When W on the Zr site in m-ZrO2 (charge -1, spin 3/2, about C1 symmetry, nucleus: Zr with 7 O at 2.05 to 2.27 Å, 3.18 Å from the atom with the most spin) is calculated with DD-PBE0 on HSE06 geometries (remark: hardly checked against measurements for such a metal; the isotropic part is numerically unsure by about 3 MHz; the isotropic part lacks core polarization), the ⁹¹Zr Fermi contact term A_iso is -3.85 MHz.